At the hybrid DFT (HSE06) level, O on the N site neighboring a vacant B site in BN (space group F4̄3m, No. 216) (charge -1, spin 1/2, about Cs symmetry, nucleus: N with 4 B at 1.56 to 1.59 Å, 2.44 Å from the atom with the most spin, mean of 2 alike) shows a principal ¹⁴N hyperfine value (smallest in size) of 5.08 MHz, a principal ¹⁴N hyperfine value (middle in size) of 5.14 MHz, a principal ¹⁴N hyperfine value (largest in size) of 12.6 MHz and a core-polarization part of the isotropic ¹⁴N hyperfine coupling of -2.27 MHz.